{"formula": "Ba2ZrSnO6", "sg": "Fm-3m", "case": "-1.5% uniaxial strain along [111]", "xc": "DFT (PBE)", "hole mass (harmonic mean over directions) [m_e]": 1.243, "energy relative to the unstrained cell [meV/atom]": 2.379, "uniaxial stress, positive in tension [GPa]": -3.325}
{"formula": "V12Co8In3C6", "sg": "Fm-3m", "xc": "DFT (PBE)", "volume [Å³/atom]": 11}
{"formula": "CsInHf2O6", "sg": "P4/mmm", "case": "at 9 GPa", "xc": "MACE-MPA-0 (machine-learned potential)", "volume [Å³/atom]": 14}
{"formula": "Sr2AlBiO6", "sg": "Fm-3m", "xc": "LAK", "volume [Å³/atom]": 13}
{"formula": "CdHgTe2", "sg": "R3m", "case": "+3% uniaxial strain along [0001]", "xc": "Stillinger-Weber (force field)", "energy relative to the unstrained cell [meV/atom]": 4.978, "uniaxial stress, positive in tension [GPa]": 1.592}
{"formula": "B5N2Sb3", "sg": "Imm2", "xc": "DFT (PBE)", "formation energy [eV/atom]": 0.5}
{"formula": "WTiO4", "sg": "I-4m2", "case": "+3% biaxial strain in the (001) plane, other dimensions held", "xc": "PBEsol+U", "density of states within about 0.2 eV of the Fermi level [states/eV per atom]": 0.427}
{"formula": "Ir2Sb", "sg": "Fm-3m", "xc": "AM05", "remark": "without LO-TO splitting", "highest zone-center phonon frequency [cm-1]": 229}